First-principles data

According to r²SCAN, a silver substitutional on platinum (Ag_Pt) (next to 10 Pt and 2 W) in WPt₈ (I4/mmm) (substituted fraction x = 1/24) has a density of states within about 0.4 eV of the Fermi level of 0.729 states/eV per atom.
At the vdW-DF3-opt2 level, a lead substitutional on aluminum (Pb_Al) in purple plague (AuAl₂) (substituted fraction x = 1/16) shows a density of states within about 0.4 eV of the Fermi level of 0.289 states/eV per atom.
At the HISS level, neutral antisite tungsten on the selenium sublattice (W_Se) (site 5 of 6) in TaW₃S₂Se₆ (Pm) (24-atom simulation cell) shows a density of states within about 0.4 eV of the Fermi level of 0.289 states/eV per atom.
According to PBEsol, a silver substitutional on nickel (Ag_Ni) in RuPt₂NiAl₄ (I4/mmm) (substituted fraction x = 1/4) has a density of states within about 0.4 eV of the Fermi level of 0.333 states/eV per atom.
According to HSEsol, a neutral vacant tin site (Vac_Sn) in CsSnSb (C2/m) (36-atom simulation cell) has a density of states within about 0.4 eV of the Fermi level of 0.230 states/eV per atom.
According to HSE06, Ni substituting for Pd (5-fold site) in Y2Pd3ZnSi4 (P-4m2) (1 in 12) has a density of states within about 0.4 eV of the Fermi level of 0.272 states/eV per atom.
According to rev-vdW-DF2, Bi substituting for Nb in 1T-NbTe2 (P-3m1) (25% Bi) has a density of states within about 0.4 eV of the Fermi level of 0.632 states/eV per atom.
At the PBEsol level, a hafnium substitutional on titanium (Hf_Ti) in Ti₂VMo₂ (R3̄m) (substituted fraction x = 1/14) shows a density of states within about 0.4 eV of the Fermi level of 1.214 states/eV per atom.
At the PBEsol level, a germanium substitutional on carbon (Ge_C) (site 1 of 2) in Ta₄AlC₃ (P6₃/mmc) (4.17% Ge-doped) shows a density of states within about 0.4 eV of the Fermi level of 0.309 states/eV per atom.
According to BEEF-vdW, Y₂CrMoCSi₂ (Cm) has a density of states within about 0.4 eV of the Fermi level of 0.430 states/eV per atom.
At the BEEF-vdW level, a phosphorus substitutional on carbon (P_C) (next to 6 Ta) in Zr₂Ta₂MoC₅ (C2/m) (substituted fraction x = 1/15) shows a density of states within about 0.4 eV of the Fermi level of 0.279 states/eV per atom.
At the r²SCAN level, Sb substituting for Zr in ZrTiSe4 (P2/m) (1 in 4) shows a density of states within about 0.4 eV of the Fermi level of 0.244 states/eV per atom.
At the HSE06 level, a calcium substitutional on magnesium (Ca_Mg) in MgYSn₂ (P4/mmm) (substituted fraction x = 1/8) shows a density of states within about 0.4 eV of the Fermi level of 0.427 states/eV per atom.
According to rVV10, Ta substituting for Nb (site 2 of 2) in Nb2Mo2S3Se5 (P3m1) (1 in 6) has a density of states within about 0.4 eV of the Fermi level of 0.451 states/eV per atom.
According to r²SCAN, MoNi₂Si₃ (R3m) has a density of states within about 0.4 eV of the Fermi level of 0.447 states/eV per atom.
At the LDA level, neutral rhenium on the selenium site (site 4 of 4) in Nb2WReSe8 (Pmm2) (24-atom cell) shows a density of states within about 0.4 eV of the Fermi level of 0.363 states/eV per atom, a net spin moment of the cell of 0.003 μB and a largest spin moment on one atom of 0.001 μB.